First-principles data

Within PBE0-D3(BJ)//ωB97X-D3(BJ), gaseous MnEt(CO)5 (name: pentacarbonyl(ethyl)manganese) (remark: not checked against measurements) is found to have an adiabatic electron affinity EA_ad of 0.67 eV and a negative-ion vertical detachment energy of 2.04 eV.